DFT results

1. RuB2 (Pmmn), -0.5% biaxial strain in the (010) plane: PBEsol N(E) within ~0.2 eV of EF 0.209 states/eV per atom, direction-averaged Drude plasma frequency 3.600 eV, orientationally averaged ρλ figure of merit 19.51 10⁻¹⁶ Ω m², E_strain 0.876 meV/atom, average in-plane stress (σxx + σyy)/2 (tensile > 0) -3.237 GPa